Calculated properties

* K3AgSe2 (R-3c): r2SCAN+rVV10 electrons per atom (filled shells, K 3p) 6.0, band centre from the valence band top (filled shells, K 3p) -13.24 eV, electrons per atom (filled shells, Ag 4d) 9.8, band centre from the valence band top (filled shells, Ag 4d) -3.33 eV, electrons per atom (filled shells, Se 4p) 5.2, band centre from the valence band top (filled shells, Se 4p) -0.73 eV
* Sc4Co2In5 (P2/m): r2SCAN bulk modulus 76 GPa
* Cs2SbF5 (Cmcm): r2SCAN theoretical least direct gap 5.46 eV, theoretical band gap with spin-orbit coupling 5.36 eV
* AgHg2InSe4 (Cm): r2SCAN+rVV10 field gradient Vzz (Ag) 6.98 ×10²¹ V/m², field gradient's asymmetry (Ag) 0.19, field gradient Vzz (In) -8.77 ×10²¹ V/m², field gradient's asymmetry (In) 0.17, quadrupole coupling size (In) 164 MHz, highest NQR line (In) 27.2 MHz